compound  space group  theory  result
AuCo<sub>5</sub>Sn<sub>6</sub>  P-3m1  PET-OMat-S (machine-learned potential)  average volume per atom 18.2 Å^3/atom
RbMgIrCl<sub>6</sub>  P312  DFT (PBEsol)  ε<sub>s</sub> 5.3
MgPb2SnTe4  P2/m  DFT (r2SCAN)  average volume per atom 32.1 Å^3/atom
CuHg<sub>2</sub>GaS<sub>4</sub>  I-42m  hybrid DFT (HSE06)  formation energy -0.45 eV/atom